Simulation summary

- gaseous MoOCl(NMe2), name: chloro(dimethylamido)oxomolybdenum: ωB97M-V//ωB97X-D3(BJ) (remark: not checked against measurements) anion vertical detachment energy 1.59 eV
- self-trapped holes (a peroxide at charge +2) in amorphous InGaZnO4 (cooled at 3 K/ps), on atoms within a few Å of an O site at the top of the valence band, originally bonded to Ga at 1.86 Å, Zn at 1.88 Å, In at 2.10 Å, Zn at 2.15 Å, Fermi level at the conduction band minimum, against the perfect film: r²SCAN (remark: a learned potential made the glass; not checked against measurements, and a related check on crystals missed; one site in one model) formation energy (charge +2) 2.60 eV
- amorphous HfO2 with a surface OH density of 6.7 nm⁻², Cl atom (in ClF, which has no bond to the surface; bonded to F) of reacted ClF3 (split into ClF (with no bond to the surface) and 2 × F (on Hf)), at a coverage of 0.84/nm²: HSE06 ΔSCF on r2SCAN+rVV10 geometries (remark: not checked against measurements; one small patch, and a learned potential made the glass; other products may be lower; less sure, as electrons probably drifted into a level that the hole pulls down) core-level Cl 2p3/2 binding-energy shift (relative to Cl bonded to 3 F in gaseous ClF3) -7.54 eV
- free-standing (01-11) film of 6 cation layers cut from hexagonal (P-3m1) La2O3, Miller indices referred to a 3.9 × 3.9 × 6.1 Å cell, 2×1 surface cell, 3 HCl adsorbed per 55 Å² cell on each surface: r2SCAN on r2SCAN+rVV10 geometries (remark: not checked against measurements; sensitive to the arrangement of H) magnitude of the difference between its faces' vacuum levels 0.04 eV
- Al_i in a-SiBCN:H (8% H), charge state q = +1, arithmetic mean over cells: PBEsol on r2SCAN geometries (remark: not checked against measurements; the glass is a bond-switching model; the guest binds to a flaw of the glass in some cells; a lower path may be missing) barrier to migrate 10 Å from its lowest site 4.56 eV
- an isolated pair of neutral Br and Cd atoms, lowest electronic state found, relative to the separate atoms: scalar-relativistic MP2 (remark: not checked against measurements) interaction energy (0.45 Å apart) 3426.7 eV, interaction energy (0.5 Å apart) 2457.7 eV, interaction energy (0.6 Å apart) 1376.6 eV, interaction energy (0.7 Å apart) 828.8 eV, interaction energy (0.8 Å apart) 510.0 eV, interaction energy (0.9 Å apart) 311.5 eV
- non-crystalline Ga-Zn oxide of metal composition Ga:Zn = 1:2, Zn atom (bonded to 4 O at 1.91 to 2.08 Å), defect-free quenched configuration #1: r2SCAN with semicore states (remark: such values missed their lab check; a learned potential made the glass) quadrupole coupling C_Q of ⁶⁷Zn 17.2 MHz
- dissociative electron ionisation of isolated Ni(CO)(N2) (products: Ni(CO), N2⁺, 2 e⁻): r2SCAN-D4//ωB97X-D3(BJ) (remark: not checked against measurements) thermochemical threshold energy at 0 K 17.02 eV
- Σ13 (320)[001] symmetric tilt grain boundary in β-Sn: r²SCAN (remark: not checked against measurements) work of cleaving the perfect crystal on the boundary's planes 1.05 J/m²
- amorphous In-Ga-Zn oxide (In:Ga:Zn = 2:1:2), In atom (bonded to 5 O; 2.70 Å from the defect) at interstitial H (charge -1; as a hydroxyl; nearest metals In at 2.6 Å, Zn at 2.7 Å, In at 2.7 Å, In at 2.7 Å and In at 2.8 Å): HSE06 on r2SCAN geometries (remark: such values missed their lab check, which had only other elements; a learned potential made the glass; it may ionize in a larger cell; metals trap two of the electrons, and in HSE06 such forms are almost never as stable as charge +1; includes a lasting rearrangement of the glass) quadrupole coupling C_Q of ¹¹⁵In 312 MHz
- Ni substituting for Al at the Σ9 (221)[1-10] symmetric tilt grain boundary in CsCl-type NiAl, most stable site, one antisite atom per 0.74 nm²: r²SCAN shortest Ni-Ni distance from the antisite atom 2.35 Å, shortest Ni-Al distance from the antisite atom 2.41 Å, Bader charge of the Ni antisite atom -0.61 e, Voronoi volume of the Ni antisite atom 12.2 Å³
- atomic N adsorbed on Ru(0001) precovered with 1.3 PhEt per nm², 1.59 nm² cell, PhEt: ethylbenzene: optB88-vdW//rev-vdW-DF2 (remark: the same calculation in rev-vdW-DF2 missed its lab check on clean surfaces; the clean surface's cell may differ in width) change in adsorption energy from the clean surface (positive if weaker) -0.03 eV
- S substituting for Co at the coincidence interface of Si-terminated CoSi2(111) with Ru(0001), solute coverage 1 atom per 0.86 nm², 7:13 coincidence cell, 5.2° rotation, Ru strained 2% and 2%: RPBE (remark: the same calculation in r2SCAN missed its lab check; an idealized interface, with no sites tried inside the Ru; the conductor would break within itself first) Rice-Wang change in the work of separation per solute atom (negative if embrittling) (solute on the CoSi2 fracture surface) -1.71 eV
- OH-terminated amorphous SiO2 (4.1 OH nm⁻²), reaction Mo(cht)(CO)3 → Mo(cht)(CO)2* + CO (Mo(cht)(CO)3 = tricarbonyl(cycloheptatriene)molybdenum), supercell area 1.45 nm², p_gas = 10 Pa: transition-state theory on ωB97M-V//r2SCAN+rVV10 (remark: r2SCAN+rVV10 missed its lab check on sticking probabilities; one patch of a glass that a learned potential made; the slab has a lower form) log10 of the net rate per site in s⁻¹, ignoring competing reactions (150 °C) -6.1, log10 of the net rate per site in s⁻¹, ignoring competing reactions (250 °C) -5.2, log10 of the net rate per site in s⁻¹, ignoring competing reactions (350 °C) -4.5, log10 of the net rate per site in s⁻¹, ignoring competing reactions (450 °C) -4.0
- dissociative attachment process e + SeOF3 → O + SeF3⁻ in the gas phase: CCSD(T)//ωB97X-D3(BJ) (remark: not checked against measurements) thermochemical threshold energy at 0 K -0.52 eV
- SiHF2 adsorbed on Mo(110): rev-vdW-DF2 net Bader charge on the adsorbate -0.56 e, work function change on adsorption (one adsorbate per 1.12 nm²) 0.34 eV, highest harmonic wavenumber of the adsorbate 1442 cm-1
- HfO2 in the orthorhombic Pbcn structure with 6.25% Sc on the cation sublattice and 1.56% charge-compensating vacancies on the O sublattice, fully relaxed, single Hf30Sc2O63 SQS: r2SCAN+rVV10 volume per cation site 36.32 Å³
- bare C54-TiSi2(001), C atom (in C4F3; bonded to F and C, and to Si of the surface) of reacted hexafluorobutadiene (split into C4F3 (on Si and Ti) and 3 × F (on Ti)), coverage 0.64 per nm²: PBEsol ΔSCF on r2SCAN+rVV10 geometries (remark: its lab check passed, but had no case like this; the thin slab distorts; the surface is metastable, as it has a lower form; other products may be lower) core-level C 1s binding energy (from the Fermi level, calibrated to one measured line) 285.26 eV
- O at an asymmetric GB (Σ75, 52.2°, (3 -4 0)/(2 -11 10)) in RuAl (CsCl prototype), lowest configuration found in the search, areal density 3.0 solute atoms/nm²: LAK + Landauer transport (remark: the same calculation in r2SCAN missed its lab check on pure metals' clean boundaries) specific resistance added to the clean boundary's 0.285 fΩ m², specific resistance 1.70 fΩ m², mean electron reflection probability (incident from the (3 -4 0) grain) 69.6 %, mean electron reflection probability (incident from the (2 -11 10) grain) 69.8 %, Landauer conductance per area 0.4107 ×10¹⁵ S/m²
- a free-standing (-111) film of 5 cation layers cut from monoclinic (P21/c) Hf0.5Zr0.5O2, Hf and Zr in alternate planes, with 1 × (O replaced by 2 Cl) on each face per 44 Å² cell: PBEsol on r2SCAN+rVV10 geometries (remark: not checked against measurements) surface energy (mean of both faces, relative to the crystal and free HCl and H2O at 0 K) 0.43 J/m², energy relative to the bulk monoclinic (P21/c) phase and free HCl and H2O at 0 K 118.6 meV per cation, energy change from the bare film (per O replaced by 2 Cl, taking up HCl and giving off H2O, negative if favorable) -1.906 eV, magnitude of the difference between its faces' vacuum levels 0.02 eV
- unsupported MgO(210) film (NaCl structure, Fm-3m, 26 cation layers), clean slab: r2SCAN+rVV10 (remark: the same calculation in HSE06 missed its lab check; the k-mesh can miss a band edge) ionisation energy (from the bulk band edge, mean of both faces) 5.63 eV
- capture of a free electron by vapor-phase TiCl3(NH2) with dissociation to TiCl3⁻ + NH2: PBE0-D3(BJ)//ωB97X-D3(BJ) (remark: not checked against measurements) thermochemical threshold energy at 0 K 1.24 eV
- vitreous Al2O3, one H2O molecule, most stable site in a single supercell, center 2.35 Å from the nearest unperturbed host atom, shortest guest–host distance d(H–O) = 1.59 Å, static: r2SCAN+rVV10 (remark: a learned potential made the glass; bonds of the glass change; for the intact gas, which may also react with the glass) harmonic wavenumber of the guest with the glass held still (highest mode) 3070 cm-1, harmonic wavenumber of the guest with the glass held still (2nd highest mode) 2710 cm-1, harmonic wavenumber of the guest with the glass held still (3rd highest mode) 1600 cm-1, harmonic wavenumber of the guest with the glass held still (4th highest mode) 1040 cm-1, harmonic wavenumber of the guest with the glass held still (5th highest mode) 980 cm-1, harmonic wavenumber of the guest with the glass held still (6th highest mode) 810 cm-1
- amorphous In-Ga-Zn oxide (In:Ga:Zn = 2:1:1), O atom (neighbours In at 2.06 Å (which has 5 O), In at 2.13 Å (6 O), In at 2.15 Å (5 O); 2.97 Å from the defect) at an O vacancy (charge +2; the missing O was bonded to 1 In and 2 Ga; nearest metals In at 2.1 Å, Ga at 2.6 Å, Ga at 2.7 Å, Zn at 3.2 Å and In at 3.3 Å), 1 eV broadening, energy scale calibrated to ZnO's measured peak: LAK with a full core hole on r2SCAN geometries (remark: not checked against measurements; a learned potential made the glass) peak cross-section of the O K-edge absorption (1st of 3 peaks) 0.90 Mb, peak cross-section of the O K-edge absorption (2nd of 3 peaks) 0.88 Mb, peak cross-section of the O K-edge absorption (3rd of 3 peaks) 0.42 Mb
- non-crystalline In-Ga oxide of metal composition In:Ga = 1:5, O atom (of a hydroxyl; neighbours Ga at 1.88 Å (which has 5 O), Ga at 1.95 Å (6 O); H at 1.004 Å; 1.0 Å from the defect) at interstitial H (charge -1; as a hydroxyl; nearest metals Ga at 2.3 Å, Ga at 2.4 Å, In at 2.6 Å, Ga at 2.8 Å and Ga at 3.0 Å): HSE06 on r2SCAN geometries (remark: such values missed their lab check; a learned potential made the glass; metals trap two of the electrons, and in HSE06 such forms are almost never as stable as charge +1) quadrupole coupling C_Q of ¹⁷O 5.61 MHz, field-gradient asymmetry η 0.51
- otherwise H-terminated Si(001)-(2×1), reaction AsH3(g) → AsH2* + H* (dissociative adsorption) at the two atoms of one dimer (bare Si and bare Si), 2.36 nm² supercell: r2SCAN+rVV10 zero-point correction to the activation barrier (from the adsorbed state) -0.08 eV, zero-point correction to the transition-state energy (relative to the separated reactants) -0.01 eV, zero-point correction to the adsorption energy before reaction 0.07 eV, zero-point correction to the reaction energy (from the separated reactants to the product) 0.06 eV
- Rh(111)-mediated dissociation AlH(N(CH3)3)_ad → Al(N(CH3)3)_ad + H_ad: RPBE//rev-vdW-DF2 (remark: this method puts whole depositions too far uphill) reaction energy (each species adsorbed separately) -0.08 eV
- tetragonal niobium monophosphide (I41md), freestanding 1.21-nm-diameter nanowire oriented along the [100] direction, wire stoichiometry Nb12P12, 24 atoms in the 1D unit cell: PBEsol on rescaled r2SCAN geometries density of states at the Fermi level 0.521 states/(eV atom)
- non-crystalline In-Zn oxide of metal composition In:Zn = 1:2, O atom (bonded to 3 In and 1 Zn; 3.22 Å from the defect) at an O vacancy (charge 0; the missing O was bonded to 2 In and 2 Zn; nearest metals Zn at 1.7 Å, In at 1.8 Å, In at 2.1 Å, Zn at 2.9 Å and Zn at 3.5 Å): LAK on r2SCAN geometries (remark: such values missed their lab check; a learned potential made the glass; it may ionize in a larger cell; the sign means little, as η is near 1) quadrupole coupling C_Q of ¹⁷O -1.68 MHz
- reaction 4 [Al(N(CH3)2)3]2(g) + RuCl2(CO)3(g) → RuAl6(s) + 2 AlCl(g) + 12 HN(CH3)2(g) + 12 CH3NCH2(g) + 3 CO(g): r2SCAN+rVV10//rev-vdW-DF2 (remark: this method missed its lab check, putting depositions too far uphill) electronic reaction energy 31.51 eV, reaction free energy with each gas at 1 bar (200 °C) 10.67 eV, reaction free energy with each gas at 1 bar (300 °C) 6.68 eV, reaction free energy with each gas at 1 bar (400 °C) 2.73 eV
- gaseous TaH2Cl, name: chlorodihydridotantalum: B2GP-PLYP-D3(BJ)//ωB97X-D3(BJ) (remark: the singlet is spin-contaminated, so the true gap is probably about twice this) electronic energy of the singlet relative to the triplet 0.22 eV
- vitreous Hf2Si2O5N2, reaction Hf-N + H2O → Hf-OH + H-N of one molecule with one Hf-N bond, at one 2.08 Å bond picked for a low transition state and for a low product, with the attacked Hf bonded to 3 N and 2 O, and the leaving N to 1 Si and 2 Hf at angles of 97° and 117° to the bond, at the transition state: r2SCAN+rVV10 (remark: a learned potential made the glass; other bonds change too; the attacked bond doesn't fully break) imaginary wavenumber with the rest of the glass held still 1034 cm-1, distance from the attacked Hf to the leaving N 2.15 Å, distance from the attacked Hf to the molecule's O 2.93 Å, distance from the molecule's O to the transferred H 1.23 Å, distance from the leaving N to the transferred H 1.38 Å